Calculated properties

- Al3Sc (Pm-3m), free-standing 0.61 nm thick (100) film, 3 atomic layers, both faces Al-terminated, with 6 O atoms/nm² adsorbed in an ordered layer on the top face: PBEsol on rescaled r2SCAN geometries (remark: not checked against measurements) adsorption energy per O atom relative to ½ O2 (negative = bound, no ZPE) -3.87 eV
- tetragonal (P42/nmc) ZrO2 with Y on 12.5% of the cation sites and compensating vacancies on 3.12% of the O sites, with the dopants filling adjacent cation planes in turn, normal to the polar phase's a axis, fully relaxed Zr28Y4O62 supercell: HSE06 (remark: not checked against measurements; the tetragonal cell is distorted, and is tetragonal only on average) computed E_g (counting any defect levels) 5.6 eV
- a single W adatom on one layer of pseudomorphic Au on W(110): r2SCAN+rVV10 (remark: a lower site may have been missed; the adatom is metastable, as it's lower once it enters or rearranges the surface; functionals disagree on its spin; the added element's arrangement is assumed) energy change when the adatom swaps with a surface atom -3.807 eV
- monoclinic hafnium oxide, N_O-N_O associate, charge +1, spin 1/2, on the O site with 3 Hf at a mean 2.08 Å and the O site with 3 Hf at a mean 2.08 Å, about C1 symmetry, nucleus: O with 4 Hf at 2.15 to 2.26 Å, 5.03 Å from the atom with the most spin: r2SCAN on HSE06 geometries (remark: in a test radical the isotropic part was over 25% off the all-electron value) ¹⁷O A_iso -6.32 MHz, ¹⁷O anisotropic HFCC A_aniso (A∥ = A_iso + 2A_aniso) -1.27 MHz
- amorphous Zr61Ni39 with one Zr atom replaced by Al, average over sites: RPBE on r2SCAN geometries (remark: not checked against measurements; a learned potential made the glass; only 2 sites gave a value) E_sub with μ_Al and μ_Zr set to the bulk elements -0.50 eV
- an adatom of Na on free-standing monolayer 2H-MoSe2: HSE06 (remark: depends on the cell's size; such values missed their lab check) trap level E_t − E_v (1+/0) 1.50 eV, trap depth E_c − E_t (1+/0) 0.48 eV, position of the +1/0 defect transition level relative to E_vac -4.23 eV
- metathesis reaction MoOF4 + AlH(CH3)2 → MoH(O)F3 + Al(CH3)2F in the gas phase: CCSD(T)//ωB97X-D3(BJ) (remark: not checked against measurements) 298 K reaction enthalpy -90.6 kJ mol⁻¹
- originally adsorbate-free Si(100) with buckled dimer rows in p(2×2) order, with 13.5 H nm⁻² added by adsorption, 1.18 nm² surface cell: r2SCAN+rVV10 (remark: a rebuilt layer, which a real surface needn't reach) ⟨q_Bader⟩, added H, CN_Si = 1 -0.67 e, mean H-Si bond distance for added H coordinated to 1 Si 1.488 angstrom
- an isolated pair of neutral Sc and Nb atoms, lowest electronic state found, spin-unrestricted: scalar-relativistic MP2 (remark: less sure, as one determinant describes the pair poorly; unlike r2SCAN's) net number of unpaired electrons at 2 Å 0.00
- brookite TiO2(001) (Pbca, free-standing slab, 6 cation layers), Miller indices referred to a 9.2 × 5.4 × 5.1 Å cell, 2 HCl adsorbed per 50 Å² surface cell on each side: r2SCAN+rVV10 (remark: not checked against measurements) average metal–OH bond length of surface μ_2-OH 2.02 angstrom, average Bader charge of surface OH bonded to 2 cations -0.61 e
- H-covered AlN(10-10) at a coverage of 8.6 H atoms/nm², starting from the clean surface, 0.93 nm² surface cell: RPBE//r2SCAN+rVV10 E_vac(modified) − E_vac(unmodified), each relative to the potential deep in the slab 0.81 eV
- Ge(100)-(2×1) surface made up of H–Ge–Ge–OH dimers with all OH groups on one side of the row, band of the Ge-O stretch of O bonded to Ge and Hf (mixed with the Hf-O stretch of O bonded to Ge and Hf; the higher in wavenumber of 2 such; one mode per cell) at the reacting site after the step O-H* + Hf(NMe2)4 → O-Hf(NMe2)3* + HNMe2, cell area 1.3 nm²: r2SCAN+rVV10 (remark: not checked against measurements; this method's intensities are noisy on Si and Ge, and weak ones by twofold or more; the product may have lower forms) infrared intensity per cell for polarization perpendicular to the surface 230 km/mol